Simulation summary

| crystal | space group | system | expt. | method | result |
|---|---|---|---|---|---|
| zinc-blende SiC | - | at 4 GPa | SiC (cubic, F-43m) at ambient pressure: smallest direct gap 6.0 eV (300 K) | HSE06@PBE | computed min. direct gap 5.788 eV |
| AlBN₂ | #160 | - | - | GGA-PBEsol | G_Hill 144.2 GPa; Young's modulus (Voigt–Reuss–Hill average) 364.1 GPa; elastic tensor component C11 448.5 GPa; elastic tensor component C12 174.8 GPa; elastic tensor component C13 96.36 GPa |